First-principles data

formula  space group  system  theory  remark  result
HfTiN2  Pmmn  at 4.5 gigapascals  GGA-PBE  -  density of states at the Fermi level 0.294 states/eV per atom
ScInN2  R-3m  -  r²SCAN  -  hole mass (harmonic mean over directions) 0.426 m_e; shear modulus (Hill average) 126.3 GPa; Young's modulus (Hill average) 312.8 GPa; elastic constant C11 394.9 GPa; elastic constant C12 113.0 GPa
WMoSe2Te2  P-6m2  +1% (0001) biaxial strain  LDA (VWN)  -  calculated smallest direct gap 0.332 eV
ZrSnS4  -  freestanding sheet  r²SCAN  doubtful: it includes the strain energy of another functional's geometry  formation energy -1.09 eV per atom
SmRu3Si2  P6/mmm  -  GGA-PBEsol  -  volume 16.0 Å³ per atom
MgLuIn3Tl3  P-4m2  -  GGA-PBEsol  -  lattice constant a 4.539 Å; lattice constant c 9.572 Å; density 9.741 g/cm³; mean distance to the nearest neighbour 3.210 Å; shortest distance from Tl to its first shell of neighbours 3.210 Å; longest distance from Tl to its first shell of neighbours 3.329 Å
Sc8AlBN10  R-3m  -  PET-OMAD-S (machine-learned potential)  -  formation energy -1.64 eV per atom
Mn2STe  Pm  -  r2SCAN+rVV10  -  magnetic moment 0.00 μB per atom
Ta2WCo9  R3m  +0.75% uniaxial strain along [0001]  GGA-PBE  -  density of states within about 0.4 eV of the Fermi level 0.948 states/eV per atom
SnGeS2  P21/m  constrained to the SnGeSe2 lattice  LDA  -  hole mass (harmonic mean over directions) 0.490 m_e
MnFePd3Ni3  P-4m2  +0.5% strain applied along the [110] axis  GGA-PBE  -  lattice constant a 3.741 Å; lattice constant c 7.524 Å; density 9.558 g/cm³; mean distance to the nearest neighbour 2.624 Å; shortest distance from Ni to its first shell of neighbours 2.614 Å; longest distance from Ni to its first shell of neighbours 2.678 Å
HfSnSe4  -  freestanding sheet  vdW-DF2  -  density of states within about 0.2 eV of the Fermi level 0.193 states/eV per atom
TiCrN2  P4/mmm  constrained to the TiMoN2 lattice  optB86b-vdW  -  density of states within about 0.2 eV of the Fermi level 0.380 states/eV per atom; mean Fermi velocity 5.087 10⁵ m/s; spin polarisation near the Fermi level -11.38 %; largest spin moment on one atom 2.510 μB
Fe2PdNiB2  Cm  +4.5% shear strain between [100] and [010]  GGA-PBEsol  -  density of states within about 0.4 eV of the Fermi level 0.740 states/eV per atom; spin polarisation near the Fermi level -34.73 %; largest spin moment on one atom 2.275 μB; energy relative to the unstrained cell 4.970 meV/atom; shear stress 3.739 GPa
Sc3AlB2N6  Amm2  -  rev-vdW-DF2  doubtful  hole mass (harmonic mean over directions) 0.585 m_e
K2MgSnF6  C2/m  -  r2SCAN+rVV10  doubtful  hole mass (harmonic mean over directions) 2.174 m_e